Computed values

formula & case & functional & remark & result \\
\hline
amorphous SiCN:H dielectric whose H atomic fraction is 21% (represented by Si46N32C26H28) & reaction Si-N + H2 → Si-H + H-N of one molecule with one Si-N bond, at one 1.74 Å bond picked as typical, with the attacked Si bonded to 2 N and 2 C, and the leaving N to 3 Si at angles of 90° and 129° to the bond, with the molecule beside it, before it reacts & r2SCAN+rVV10 & the glass is a bond-switching model & atoms-in-molecules (AIM) charge on the Si undergoing attack 2.96 e; AIM charge on the departing nitrogen atom -2.31 e; Bader charge q of the attacking H from the incoming molecule -0.01 e; net atomic charge of the transferred H from Bader analysis -0.04 e \\
amorphous Si-O-C network in which 9% of the atoms are C and none are H (model stoichiometry Si42C10O64) & reaction Si-C + CH3OH → Si-OCH3 + H-C of one molecule with one Si-C bond, at one 2.05 Å bond picked for a low transition state, with the attacked Si bonded to 2 O and 2 C, and the leaving C to 4 Si at angles of 100°, 101° and 113° to the bond, with the molecule beside it, before it reacts & r2SCAN+rVV10 & the glass is a bond-switching model & atoms-in-molecules (AIM) charge on the Si undergoing attack 2.95 e; AIM charge on the departing carbon atom -2.66 e; Bader charge on the O atom of the molecule -1.15 e; net atomic charge of the transferred H from Bader analysis 0.60 e \\